Calculated properties

According to r²SCAN, α-SmB3O6 (300 K) has a cubic forces at classical thermal displacements percent of harmonic of 13, a four phonon percent of heat carrying phonons scattering of 13 and a tunnelling percent of conductivity of 9.

According to r2SCAN + spin-orbit coupling, ordered W0.75Mo0.25Se2 (P-6m2) (remark: The undoped crystal's own electrons and holes change the coefficient by 10 μV/K or more up to 10¹⁸ per cm³ at 900 K, and the second set's often at heavier doping and lower temperature too. Those values hang on the gap, and on giving electrons and holes the same relaxation time. r2SCAN usually makes a gap too narrow. HSE06 gives these bands a gap of 1.31 eV) has a undoped Seebeck coefficient with scattering by density of states (600 K) of 401 μV/K and a undoped Seebeck coefficient with scattering by density of states (900 K) of 303 μV/K.

According to r2SCAN + spin-orbit coupling, negative charge carriers (e⁻) in orthorhombic LiMgN has a highest power factor over relaxation time (300 K) of 10 ×10¹⁰ W/(m K² s), a highest power factor over relaxation time (600 K) of 29 ×10¹⁰ W/(m K² s) and a highest power factor over relaxation time (900 K) of 52 ×10¹⁰ W/(m K² s).

At the r²SCAN level, Na2PtF6 (P321) (300 K) shows a lattice thermal conductivity of 0.98 W/(m K), an isotopically pure lattice thermal conductivity of 0.99 W/(m K), a lattice thermal conductivity in 100 nm grains of 0.86 W/(m K), a lattice thermal diffusivity of 0.40 mm²/s, an isochoric heat capacity of 2.45 MJ/(m³ K) and a heat capacity weighted anharmonic linewidth percent of frequency of 6.9.

At the r2SCAN+U level, AgFe(SO4)2 (C2/m) (remark: without LO-TO splitting) shows a top optical phonon of 1261 cm⁻¹.

According to r²SCAN, LiTmSiO4 (Pnma) has a mean on site force constant (Li) of 40 N/m, a mean on site force constant (Tm) of 272 N/m, a mean on site force constant (Si) of 745 N/m and a mean on site force constant (O) of 284 N/m.

At the r2SCAN+rVV10 and r2SCAN level, ordered Ba0.5Sr0.5As (P-62m) shows a largest longitudinal e of 0.03 C/m², a largest longitudinal d of 0.7 pC/N, a largest shear d of 1.4 pC/N, a size of hydrostatic d of 0.0 pC/N, a largest longitudinal g of 7.8 mV m/N and a largest thickness coupling k2 of 0.0 %.

At the r2SCAN + spin-orbit coupling level, holes in Sr3Ga3N5 (P-1) shows a highest power factor over relaxation time (300 K) of 9.2 ×10¹⁰ W/(m K² s), a highest power factor over relaxation time (600 K) of 16 ×10¹⁰ W/(m K² s) and a highest power factor over relaxation time (900 K) of 20 ×10¹⁰ W/(m K² s).

According to r2SCAN+U, Mn(SO2)2(AsF6)2 (Fdd2) has a nearest neighbours (S–O) of 1.43 Å, a nearest neighbours (As–F) of 1.71 Å and a nearest neighbours (Mn–F) of 2.13 Å.

At the r2SCAN + spin-orbit coupling level, negative charge carriers (e⁻) in Er2Mo2C3 (C2/m) (remark: The undoped crystal's own electrons and holes change the coefficient by 10 μV/K or more up to 10²⁰ per cm³ at 300 K, up to 10²¹ at 600 K and up to 10²¹ at 900 K, and the second set's often at heavier doping and lower temperature too. Those values hang on the overlap, and on giving electrons and holes the same relaxation time. r2SCAN can close a real gap) shows a Seebeck coefficient at 900 K (doping 1e+18 per cm³) of -15 μV/K, a Seebeck coefficient at 900 K (doping 1e+19 per cm³) of -15 μV/K, a Seebeck coefficient at 900 K (doping 1e+20 per cm³) of -16 μV/K and a Seebeck coefficient at 900 K (doping 1e+21 per cm³) of -19 μV/K.

At the r2SCAN+U level, delta-Mn2GeO4 (600 K) shows a cubic forces at classical thermal displacements percent of harmonic of 20, a four phonon percent of heat carrying phonons scattering of 10 and a tunnelling percent of conductivity of 18.

According to r2SCAN+rVV10, BaMgS2 (Pmmn) (at 300 K) has a frequency below which heat is carried (50%) of 46 cm-1 and a frequency below which heat is carried (90%) of 235 cm-1.